DFT results

Task: estimate the ωB97M-V/SMD//B3LYP-D4 result for the transition state in the aqueous cleavage of the Hf-N bond of HfF3-NHHf(OH)3 (a cluster model of the oxidised surface of a nitride of Hf) by OH⁻ (3 further explicit waters, etchant at 1 mol/L, hydrolysis; at this point: Hf-N breaks).
Answer: Hf-N Wiberg bond order (bond to the leaving group) 0.07, q_IAO(central Hf) 1.88 e and IAO charge on the leaving N -1.02 e